At the rev-vdW-DF2 on r2SCAN+rVV10 geometries level, the reaction Si-CH3 + CH3OH → Si-OCH3 + CH4 of one molecule with one Si-CH3 bond in porous organosilicate glass (SiCOH) with a CH3:Si ratio of 2:3 (Si₂₇C₁₈O₄₅H₅₄ model) (for one 1.85 Å Si–C bond selected for low product energy, attacked Si coordinated by 3 O and 1 C, leaving C by 3 H and 1 Si, at 111°, 111° and 112° to the breaking bond) (remark: not checked against measurements; the glass is a bond-switching model) shows an energy of the molecule beside the bond before it reacts (relative to the free gas and the empty glass) of -0.40 eV.

According to rev-vdW-DF2 on r2SCAN+rVV10 geometries, the reaction B-N + H2S → B-SH + H-N of one molecule with one B-N bond in sp²-bonded amorphous phase of BN (representative scissile bond of 1.46 Å, attacked B center 3-fold coordinated by N, departing N 3-fold by B, angled 121° and 129° from that bond) (remark: not checked against measurements; the glass is a bond-switching model) has an energy of the molecule beside the bond before it reacts (relative to the free gas and the empty glass) of -0.52 eV.

At the r2SCAN on r2SCAN+rVV10 geometries level, the reaction Si-O + HCl → Si-Cl + H-O of one molecule with one Si-O bond in Si₄₄O₆₆ model of amorphous SiOₓ with x = 1.5 (attack on Si bonded to 3 O and 1 Si at one representative 1.63 Å bond, leaving O bonded to 2 Si, 146° bond angle at that O) (remark: not checked against measurements; the glass is a bond-switching model) shows an energy of the molecule beside the bond before it reacts (relative to the free gas and the empty glass) of 0.44 eV.

At the r2SCAN on r2SCAN+rVV10 geometries level, the reaction Si-Si + HBr → Si-Br + H-Si of one molecule with one Si-Si bond in hydrogenated amorphous silicon carbide (SiC:H) with 42% H (modelled as Si40C44H60) (at one 2.31 Å bond picked as typical, with the attacked Si bonded to 1 H, 2 C and 1 Si, and the leaving Si to 2 C and 2 Si at angles of 103°, 113° and 114° to the bond) (remark: not checked against measurements; the glass is a bond-switching model) shows an energy of the molecule beside the bond before it reacts (relative to the free gas and the empty glass) of 0.70 eV.

At the rev-vdW-DF2 on r2SCAN+rVV10 geometries level, the reaction Ge-Ge + CH3OH → Ge-OCH3 + H-Ge of one molecule with one Ge-Ge bond in a-GeSe (one typical site, d(Ge–Ge) = 2.47 Å, attacked Ge bound to 2 Se + 2 Ge, leaving Ge to 2 Se + 2 Ge, ∠(attacked–leaving–neighbor) = 91°, 102°, 151°) (remark: not checked against measurements; a learned potential made the glass) shows an energy of the molecule beside the bond before it reacts (relative to the free gas and the empty glass) of -0.71 eV.

According to r2SCAN on r2SCAN+rVV10 geometries, the reaction In-O + H2S → In-SH + H-O of one molecule with one In-O bond in a-InGaZnO₄ (a single bond of length 2.09 Å selected for low TS energy, target In bound to 5 O, departing O bound to 1 Zn plus 2 In at 93° and 132° from the bond) (remark: not checked against measurements; a learned potential made the glass; other bonds change too; the search is unsure in glasses with a metal; includes a lasting rearrangement of the glass) has an energy of the molecule beside the bond before it reacts (relative to the free gas and the empty glass) of 1.52 eV.

According to r2SCAN+rVV10, the reaction Si-H + HBr → Si-Br + H2 of one molecule with one Si-H bond in hydrogenated amorphous silicon carbonitride (SiCN:H) with 21% H (modelled as Si46N32C26H28) (at one 1.49 Å bond picked for a low transition state, with the attacked Si bonded to 1 H and 3 C, and the leaving H to 1 Si) (remark: not checked against measurements; the glass is a bond-switching model; this glass's gap and easiest reactions may be those of defects) has an energy of the molecule beside the bond before it reacts (relative to the free gas and the empty glass) of -0.16 eV.

According to r2SCAN on r2SCAN+rVV10 geometries, the reaction Si-O + H2 → Si-H + H-O of one molecule with one Si-O bond in a-Hf₂Si₂O₅N₂ (for one representative 1.63 Å Si–O bond, attacked Si coordinated by 1 O and 3 N, leaving O by 2 Si, Si–O–Si angle 132°) (remark: not checked against measurements; a learned potential made the glass; the search is unsure in glasses with a metal) has an energy of the molecule beside the bond before it reacts (relative to the free gas and the empty glass) of -0.11 eV.